Calculated properties

Task: estimate the PBEsol on r2SCAN+rVV10 geometries result for an isolated slab with 4 metal-atom layers built from bulk ferroelectric Pca21 HfO<sub>2</sub> in the (101) orientation (polar axis ∥ c, H<sub>2</sub>O adsorbed on both sides (3 per side per 36 Å² cell), the positive side losing 1 H⁺ per cell to the negative side) (remark: not checked against measurements).
Answer: surface energy (mean of both faces, relative to the crystal and free H2O at 0 K) -0.18 J/m2, energy relative to the bulk monoclinic (P21/c) phase and free H2O at 0 K -40.4 meV per cation, energy of the crystal that it was cut from relative to the bulk monoclinic (P21/c) phase 60.0 meV per cation and energy change from the bare film (per cell, taking up H2O, negative if favorable) -9.016 eV

Task: estimate the one-shot HSE06 on r2SCAN+rVV10 orbitals and geometries result for a freestanding Hf<sub>0.5</sub>Zr<sub>0.5</sub>O<sub>2</sub> membrane with (001) faces and 6 cation layers, derived from the monoclinic P21/c polymorph (alternating planes of hafnium and zirconium, uptake of 2 NH<sub>3</sub> per 27 Å² cell on each face) (remark: not checked against measurements).
Answer: surface energy (mean of both faces, relative to the crystal and free NH3 at 0 K) 0.50 J/m2, energy relative to the bulk monoclinic (P21/c) phase and free NH3 at 0 K 139.6 meV per cation, energy of the crystal that it was cut from relative to the bulk monoclinic (P21/c) phase 0.1 meV per cation and energy change from the bare film (per NH3 taken up, negative if favorable) -0.863 eV